Calculated properties

rev-vdW-DF2//r2SCAN+rVV10 gives aniline adsorbed on bare monoclinic HfO2(-111) (coverage 0.76 per nm², intact) an E_ads (negative for stable adsorption) of -1.52 eV.

r2SCAN predicts that heavily germanium-doped 4H-SiC (P6_3mc) with 0.781% carbon-site substitution (3.8×10²⁰ cm⁻³) (periodic neutral impurity centers of 3m symmetry, pseudo-cubic site with a first shell of 4 Si, pristine r2SCAN lattice vectors, non-SOC calculation) (remark: not checked against measurements; another form is close in energy, and other methods may prefer it; the valence band edge is ill-defined) has an energy shift upon doping of the lowest component of the split valence band maximum of -0.069 eV, a spectral weight w of the lowest-lying state split from the VB edge of 75 %, a doping-induced shift of the second-lowest sublevel of the split valence band edge of 0.417 eV and a share of the valence-band-edge spectral weight in the second-lowest split level of 20 %.

harmonic transition-state theory on RPBE//rev-vdW-DF2 gives Ta(HCl)(NH)Cl* → Ta(NH)Cl* + HCl* on TaN(10-11) (ε phase, N-term.) (remark: only an estimate, as no saddle converged; a reactant or product has no intact minimum) a 200 °C forward rate constant, log10(k/s⁻¹) of 7.5, a 300 °C forward rate constant, log10(k/s⁻¹) of 8.5 and a 400 °C forward rate constant, log10(k/s⁻¹) of 9.1.

harmonic transition-state theory on RPBE//rev-vdW-DF2 predicts that the reaction Ni(acac)2* → Ni(CH3C(O)CC(CH3)O)(acac)* + H* on Al/Ni-terminated NiAl(110) precovered with 2.4 CH3 per nm² (1.64 nm² cell, acac: acetylacetonate) (remark: any barrier to entering the layer is left out; may be too fast, as any rise to the separated fragments isn't counted) has a log10 of the reactive sticking coefficient at 300 °C, neglecting site blocking by the layer of -29.5.

r2SCAN with semicore states gives an O atom (bonded to 4 In at 2.14 to 2.42 Å) in amorphous InGaZnO_x (In/Ga/Zn molar ratio 2/1/1) (no defects, quench #6) (remark: such values missed their lab check; a learned potential made the glass) a C_Q(¹⁷O) of -3.10 MHz.

RPBE gives a single Ru adatom on the Cu_0.75Zn_0.25 top layer of Cu(100) (remark: not checked against measurements; the added element's arrangement is assumed) a surface migration energy by the hopping mechanism, easiest direction of 0.867 eV and an adatom–substrate atom exchange barrier of 0.564 eV.

LAK on r2SCAN geometries gives an O atom (bonded to 4 In; 3.28 Å from the defect) at interstitial H (charge -1; as a hydroxyl; nearest metals In at 2.7 Å, In at 2.7 Å, In at 2.9 Å, In at 3.1 Å and Zn at 3.1 Å) in amorphous indium-zinc oxide (1:1 In:Zn) (remark: such values missed their lab check; a learned potential made the glass; it may ionize in a larger cell; metals trap two of the electrons, and in HSE06 such forms are almost never as stable as charge +1; includes a lasting rearrangement of the glass) a C_Q(¹⁷O) of -1.14 MHz.

PBEsol on HSE06 geometries gives B on Ga's site next to B on Ga's site in wurtzite GaN (P63mc) (charge +1, spin 1/2, about C1 symmetry, nucleus: N with 1 B at 1.64 Å and 3 Ga at 1.99 to 2.01 Å, 2.49 Å from the atom with the most spin) an isotropic hyperfine parameter A_iso of ¹⁴N of 14.7 MHz, an axial part b of the ¹⁴N hyperfine interaction (A∥ = a_iso + 2b) of 5.12 MHz, a ¹⁴N quadrupole coupling constant e²qQ/h of 0.93 MHz and a net spin within the atom's Voronoi cell of 0.100 electrons.

ωB97M-V//ωB97X-D3(BJ) gives the gas-phase addition reaction of VOCl3 with SiH4 giving V(SiH3)(OH)Cl3 (remark: not checked against measurements) a ΔH‡(298 K) relative to separated reactants on the singlet surface of 166.4 kJ mol⁻¹.

harmonic transition-state theory on r2SCAN+rVV10//rev-vdW-DF2 gives CH3NH2* decomposition to CH3NH* + H* over Mo/N-terminated β-Mo2N(001) (remark: the same calculation in rev-vdW-DF2 missed its lab check on barriers) a 200 °C forward rate constant, log10(k/s⁻¹) of 3.7, a 300 °C forward rate constant, log10(k/s⁻¹) of 5.3, a 400 °C forward rate constant, log10(k/s⁻¹) of 6.5, a lg(k_rev/s⁻¹) at 300 °C, site-normalised, unit coverages of 1.9 and a log10 of the reactive sticking coefficient at 300 °C of 0.0.

r2SCAN+rVV10 predicts that the band of the skeletal bend at N bonded to two C and Hf (mixed with the skeletal bend at Hf bonded to three N and O; 2 modes per cell) at the reacting site after the step O-H* + Hf(NEtMe)4 → O-Hf(NEtMe)3* + HNEtMe on amorphous SiO2 surface with 4.1 OH groups per nm² (1.5 nm² surface cell) (remark: such values missed their lab check in r2SCAN+rVV10; one small patch, and a learned potential made the glass; the product may have lower forms; less sure, as it couples to atoms that were held) has a harmonic vibrational frequency (intensity-weighted average) of 425 cm^-1 and a harmonic frequency ω of the deuterated analog (D for H) of 386 cm^-1.

RPA@PBEsol//r2SCAN+rVV10 gives the reaction HCl(g) → HCl(surface, split or whole) on Si(111), with one H on each top Si atom, after adsorbing 0.9 HCl per nm² (1.15 nm² cell) (remark: r2SCAN+rVV10 missed its lab check on metals; a rebuilt layer, which a real surface needn't reach) a mean energy change of the reaction on going from zero to this coverage of -0.08 eV.

HSE06-D3(BJ)//r2SCAN+rVV10 predicts that the reaction BH3(g) → BH2* + H* (dissociative adsorption) at the two atoms of one dimer (bare Si and bare Si) on clean Si(001)-2×1, with one Sb atom just under the site (2.36 nm² cell) (remark: not checked against measurements; its electronic state is in doubt) has an E_ads of the unreacted molecule (negative = bound) of -2.02 eV and an overall reaction energy, from the separated reactants to the product of -1.93 eV.

r2SCAN gives an O atom (bonded to 1 Ga and 2 Zn; to 1 In, 1 Ga and 2 Zn without the defect; 3.02 Å from the defect) at an O vacancy (charge 0; the missing O was bonded to 1 Ga and 2 Zn; nearest metals Ga at 1.5 Å, Zn at 1.5 Å, Zn at 2.2 Å, Ga at 3.2 Å and Ga at 3.6 Å) in amorphous InGaZnO4 (remark: such values missed their lab check; a learned potential made the glass; the sign means little, as η is near 1) a C_Q(¹⁷O) of 3.49 MHz and a quadrupolar asymmetry of 0.93.

r2SCAN gives a Zn atom (bonded to 5 O at 1.97 to 2.29 Å) in amorphous indium-zinc oxide (1:3 In:Zn) (no defects, quench #2) (remark: such values missed their lab check; a learned potential made the glass; the sign means little, as η is near 1) a ⁶⁷Zn quadrupolar coupling constant C_Q of 28.7 MHz and a quadrupolar asymmetry of 0.91.

r2SCAN + T-matrix and Boltzmann transport predicts that a La dopant on a Zn site (LaZn) in ZnO (defect charge +1, concentration 1e20 cm⁻³, carrier-phonon scattering not included) (remark: this method missed its lab check on dopants that give free carriers; the defect's scattering is probably a little low) has a mean phonon-defect scattering rate τ⁻¹ at a frequency of 1.5 THz of 140 ns⁻¹, a mean phonon-defect scattering rate τ⁻¹ at a frequency of 2 THz of 120 ns⁻¹, a mean phonon-defect scattering rate τ⁻¹ at a frequency of 3 THz of 59 ns⁻¹ and a mean phonon-defect scattering rate τ⁻¹ at a frequency of 4 THz of 42 ns⁻¹.

r2SCAN+rVV10//rev-vdW-DF2 gives Al(C2H5)Cl(ads) → AlCl(ads) + C2H5(ads) on Al3Ti(110) with Al termination (remark: this method puts whole depositions too far uphill) a ΔrE for separately adsorbed species of 0.51 eV.

scalar-relativistic CCSD(T) gives a single gas-phase pair of neutral C and Ar atoms (lowest-energy state found, with respect to the isolated atoms) (remark: not checked against measurements) an interaction energy ΔE_int at 0.1 Å of 8156.3 eV, an interaction energy ΔE_int at 0.125 Å of 5743.2 eV, an interaction energy ΔE_int at 0.15 Å of 4261.0 eV, an interaction energy ΔE_int at 0.2 Å of 2576.5 eV, an interaction energy ΔE_int at 0.25 Å of 1658.0 eV and an interaction energy ΔE_int at 0.3 Å of 1108.0 eV.

HSE06 predicts that La,Ge-codoped polar orthorhombic (Pca2_1) Hf0.5Zr0.5O2 with La on 12.5% and Ge on 6.25% of the cation sites and compensating vacancies on 3.12% of the O sites (fully relaxed, one Hf13Zr13La4Ge2O62 special quasirandom structure (SQS), single-domain, x_1 along the long axis and x_3 along P, with P referenced to fluorite) (remark: not checked against measurements; the polar phase is strongly distorted) has an elastic modulus C44 of 57 GPa, an elastic modulus C55 of 47 GPa and an elastic modulus C66 of 78 GPa.

PBEsol predicts that a random distribution of Pt on the Ni sublattice of NiSi (Pnma) (concentration 6% on the nickel sublattice, 3.1 per 100 sites overall) has a shortest Pt–Pt distance of 2.76 angstrom, a minimum interatomic distance r_min for Pt-Ni pairs of 2.64 angstrom, a minimum interatomic distance r_min for Pt-Si pairs of 2.34 angstrom, a shortest Ni–Ni distance of 2.60 angstrom, a minimum interatomic distance r_min for Ni-Si pairs of 2.21 angstrom and a shortest Si–Si distance of 2.56 angstrom.

r2SCAN+rVV10 gives monoclinic (P21/c) ZrO2 with Sc on 6.25% of the cation sites and Nb on 6.25% of the cation sites (stress-free, one quasi-random Zr28Sc2Nb2O64 cell) a density (ρ) of 5.760 g cm⁻³ and an effective polar phonon wavenumber of 346 cm^-1.

LAK on r2SCAN geometries predicts that an O atom (neighbours Ga at 1.83 Å (which has 3 O), Ga at 1.90 Å (4 O), Zn at 2.14 Å (5 O); 2.95 Å from the defect) at an O vacancy (charge +1; the missing O was bonded to 2 Ga and 1 Zn; nearest metals Ga at 1.9 Å, Zn at 1.9 Å, Ga at 2.5 Å, Zn at 3.0 Å and Ga at 3.4 Å) in amorphous gallium-zinc oxide (1:1 Ga:Zn) (remark: a learned potential made the glass; this form is never the stable one in HSE06) has a s-projected atomic spin population (PAW sphere) of 0.005 electrons and a p component of the local spin magnetization in the PAW sphere of 0.076 electrons.

one-shot HSE06 on r2SCAN+rVV10 orbitals and geometries predicts that an isolated slab with 7 metal-atom layers built from bulk ferroelectric Pca21 Hf0.5Zr0.5O2 in the (011) orientation (polarization along the c axis, alternating Hf/Zr layers, bare surfaces) (remark: not checked against measurements) has a polymorph energy of the bulk from which the slab was cut, measured from the monoclinic (P21/c) bulk of 66.1 meV per cation.

r2SCAN+rVV10 predicts that the reaction C (second layer) + Si (top layer) → C (top layer) + Si (second layer) (direct exchange between the top two layers; the two bonded atoms swap places directly, with no adatom or vacancy to help) on Si(001) surface with a 2×1 surface unit cell and Cl termination (2.36 nm² supercell) has a zero-point correction to the activation barrier of -0.03 eV and a change in zero-point energy on reaction of 0.00 eV.

ωB97X-D3(BJ) gives gaseous WCl⁻ (quintet, anion of: tungsten monochloride) a charge on the W atom from Hirshfeld population analysis (HPA) of -0.60 e, a charge on the Cl atom from Hirshfeld population analysis (HPA) of -0.40 e, a net Hirshfeld spin population at the W site of 3.88 and a net Hirshfeld spin population at the Cl site of 0.12.

HSE06 predicts that interstitial As in zinc-blende GaAs (F-43m) (in its lowest form at each charge) (remark: a charge isn't stable at this strain) has a ΔEf (q = 0) at a hydrostatic volume change ΔV/V0 = +1.5% of -175 meV, a change in defect formation energy at -2% biaxial strain in the (001) plane, most favorable orientation, charge state 0 of 228 meV, a change in defect formation energy at +2% biaxial strain in the (001) plane, most favorable orientation, charge state 0 of -351 meV and a formation enthalpy change of the defect in charge state 0 with uniaxial loading along [110] to +1% strain, preferred orientation of -108 meV.

PBEsol (partly with r2SCAN force constants) + T-matrix and Boltzmann transport predicts that Pt on Si's site in beta-Si3N4 (P63/m) (charge -4, Pt relaxed off the site, no free-carrier scattering, 1e20 defects/cm³, averaged over directions) (remark: the same calculation in r2SCAN missed its lab check on dopants that give free carriers; the defect's scattering is probably a little low; this method makes the pure crystal's conductivity far too high; a defect's relative effect may be much too large) has a lattice thermal conductivity suppression (1 − κL/κL,0) at 300 K of 77 %.

r2SCAN predicts that Al on Ru's site paired with one Ru vacancy in Ru2Al3 (I4/mmm) (remark: this method missed its lab check on diffusion in compounds; uses lower magnetic states in which it wasn't relaxed) has an in-plane migration energy Em (⊥ c) of 2.52 eV, a Q⊥c (formation plus migration), stoichiometric crystal at 300 °C of 6.13 eV, an in-plane (basal) migration barrier Em (reference: lowest metastable intermediate on the path) of 1.47 eV, a migration energy Em (∥ c) of 3.27 eV and an activation energy for diffusion along c (formation + migration), stoichiometric crystal at 300 °C of 6.88 eV.

r2SCAN+rVV10 gives the reaction P=O + HF → P(F)-OH of one molecule with one P=O bond in BPSG with an atomic ratio B:P:Si = 3:2:14 (modeled as Si28B6P4O75) (at one 1.45 Å bond picked as typical, with the attacked P bonded to O at 1.45, O at 1.57, O at 1.57 and O at 1.58 Å, and the double bond's O to P at 1.45 Å, the 1st of 2 such) (remark: the glass is a bond-switching model) a theoretical band gap at Γ of the host cell before the molecule is added of 5.78 eV, a theoretical zone-center band gap of the supercell with the intact molecule next to the reaction site of 5.73 eV, a theoretical Γ-point band gap of the cell at the transition state of 5.71 eV and a theoretical Eg (supercell, Γ, product state) of 5.74 eV.

PBE0-D3(BJ)/SMD//B3LYP-D4 gives Sn–O bond cleavage in Sn(OH)3-OSn(OH)3 (a cluster model of SnO2) by H2O2 in aqueous solution with the reagent's O–O bond left intact (pathway with the entering group first bound to the metal, at 1 M etchant with 3 more explicit waters) (remark: this method missed its lab check; the metal has fewer neighbors than in many solids, so may react far more easily than its film; the metal may hold too few waters; ωB97M-V's barriers on metals are below measured ones; forms with a further bridge, which can be much lower, were left out) an activation free energy at 25 °C (largest rise from the reactants or any earlier minimum) of 46.4 kJ mol⁻¹ and a log10 of the reaction rate per bond in 1/s from the Eyring equation at 25 °C with 1 M etchant of 4.7.

optB88-vdW//rev-vdW-DF2 predicts that the reaction of adsorbed BI with adsorbed H to form adsorbed HI and adsorbed B on molybdenum (110) (remark: not checked against measurements) has a ΔrE for separately adsorbed species of 1.47 eV.

HSE06 gives O vacancy near the amorphous Al2O3/amorphous InGa3Zn2O8 interface (layer: amorphous Al2O3, distance from interface 2: 3.1 Å, bonded atoms: 3 Al) (remark: one site in one model; one charge is only metastable; a lower structure may be missing; this method missed its lab check) a thermodynamic charge-state transition energy (+2/+1) measured from the valence band top of amorphous InGa3Zn2O8 of 4.48 eV, a (+2/+1) charge transition level below the CBM of amorphous InGa3Zn2O8 of -1.62 eV, a thermodynamic charge-state transition energy (+2/+1) measured from the valence band top of amorphous Al2O3 of 4.16 eV, a (+2/+1) charge transition level below the CBM of amorphous Al2O3 of 1.28 eV, a thermodynamic charge-state transition energy (+2/0) measured from the valence band top of amorphous InGa3Zn2O8 of 4.00 eV and a (+2/0) charge transition level below the CBM of amorphous InGa3Zn2O8 of -1.14 eV.